[rev-vdW-DF2] the reaction SiCl2OCH(CH3)2* → SiClOCH(CH3)2* + Cl* on Si-terminated C54-TiSi2(111): r(Si···Cl) of the scissile bond in the transition structure = 2.75 Å, TS imaginary mode frequency with a frozen slab (absolute value) = 47 cm^-1, q_Bader(ads) at the TS = -0.72 e, ZPE difference between transition state and initial state = -0.02 eV
[r2SCAN] tungsten disilicide (WSi2) (I4/mmm), B bound to the Si vacancy, boron with 5 Si and 5 W in its coordination shell (remark: not checked against measurements): binding energy of interstitial boron to the vacancy excluding ZPE (positive for attraction) = 3.23 eV, interstitial B–vacancy binding energy including zero-point energy (positive = attractive) = 3.29 eV
[r2SCAN] wurtzite Al0.67Sc0.33N with La on 16.7% of the cation sites, (0001) film at +1% biaxial strain, one quasi-random Al24Sc16La8N48 cell, single domain (remark: the same calculation in r2SCAN+rVV10 missed its lab check): d33,eff of a clamped film along the film normal = 11.63 pm/V
[DD-r2SCAN] wurtzite aluminum nitride (P6_3mc), lithium dopant on an aluminum site, lowest formation energy configuration for each q (remark: not checked against measurements): relaxation volume in charge state -2 with the Fermi level at the valence band maximum = 4.0 Å3, relaxation volume in charge state -2 with the Fermi level at the conduction band minimum = -10.0 Å3, gradient of formation energy against tensile biaxial strain, (001) plane, charge -2, p-type limit (E_F at VBM) = -322 meV/%, linear coefficient of E_f(ε) for uniaxial stress in the [100] direction, ε > 0 in tension, charge state -2, ε_F at the VBM = -115 meV/%
[RPBE//rev-vdW-DF2] CCOH/Ru(10-11) (remark: the same calculation in rev-vdW-DF2 missed its lab check): formation energy relative to CH4(g), H2O(g) and H2(g) = 2.98 eV
[HSE06 on r2SCAN+rVV10 geometries] Ce-substituted Pca2₁ ZrO2, 6.25% of cation sites, (111)-oriented film at -3% epitaxial strain, biaxial, one Zr30Ce2O64 special quasirandom structure, uniform switching through the t-phase: calculated VBM–CBM gap (at the transition state) = 4.28 eV
[PBEsol on r2SCAN+rVV10 geometries] isolated slab with 6 metal-atom layers built from bulk P42/nmc ZrO2 in the (001) orientation, top and bottom surfaces each with 1 H2O added per 26 Å², Miller indices of the 3.6 × 3.6 × 5.2 Å cell (remark: not checked against measurements; the film left that phase as it relaxed, and what it became depends on the search; sensitive to the arrangement of H): abs(E_vac(top face) − E_vac(bottom face)) = 0.00 eV
[r2SCAN] polar orthorhombic (Pca21) HfO2, (101) film at -2% biaxial strain, uniform polarization reversal through the tetragonal structure (remark: not checked against measurements): energy barrier for polarization reversal = 84.1 meV per formula unit, ferroelectric polarization P_s along c, half of the total reversal 2P_s = 55.9 μC cm⁻²
[PBE0-D3(BJ) on r2SCAN+rVV10 geometries] hydrogenated a-SiCN containing 39 atom % H (Si36N22C28H54 supercell), reaction Si-C + HCl → Si-Cl + H-C of one molecule with one Si-C bond, single representative site, bond length 1.85 Å, nearest neighbors 1 H, 1 N and 2 C for the attacked Si and 1 H and 3 Si for the leaving C, whose other bonds lie at 106°, 110° and 116° to the breaking bond (remark: the glass is a bond-switching model): calculated E_g (Γ point, unreacted cell without the molecule) = 5.67 eV, calculated cell bandgap at the Γ point with the molecule adjacent, prior to reaction = 5.64 eV, calculated supercell band gap at Γ in the product state = 5.69 eV
[optB88-vdW//r2SCAN+rVV10] methylated amorphous SiO2 (a model of SiOCH), with 2.8 Si-CH3 and 1.4 OH per nm², TiCl4 adsorbed, 1.45 nm² cell (remark: not checked against measurements; one patch of a glass that a learned potential made; the slab may have a lower form): energy change on adsorption of the intact molecule (negative if bound) = -0.64 eV
[r2SCAN on r2SCAN+rVV10 geometries] a-C:H with 36 at.% H (modeled as C96H54), one triplet O2 molecule, at the bottleneck of one cell, 21-membered C ring, centered 1.44 Å from the nearest atom of the unperturbed glass, shortest contact O–H 1.94 Å (remark: not checked against measurements; the glass is a bond-switching model; the search can miss sites where the gas takes an electron or reacts): permeation energy barrier ΔE_perm (top of the easiest pathway through the glass, with the free gas as zero) = 1.21 eV
[CCSD(T)//ωB97X-D3(BJ)] gas-phase dissociative electron attachment e⁻ + TiCpH2 → TiH2⁻ + Cp (remark: not checked against measurements; a ground state's spin is unsure): thermodynamic threshold energy at 0 K = 3.84 eV